First-principles data

## slab model of the orthorhombic Pca21 ZrO2 (111) surface (free-standing, 6 cation layers), polar axis c, 1×2 cell, with 2 × (OH⁻ added on the positive face and H⁺ added on the negative face), doped with 2 La for Zr and 1 O vacancy per 92 Å² cell, dopants in the middle layers
r2SCAN+rVV10 results
remark: not checked against measurements
La dopant formation energy with hexagonal La2O3 as source and monoclinic ZrO2 as sink: 0.607 eV per La